Simulation summary

[SevenNet-0 (machine-learned potential)] Nb6Cr7 [R-3m], (10-11) surface, 8.3 Å film: γ_surf = 2.9 J/m²
[PET-OMat-S (machine-learned potential)] high-pressure orthorhombic iron tetraphosphide(110), 8.9 Å thick: γ_surf = 1.2 J/m²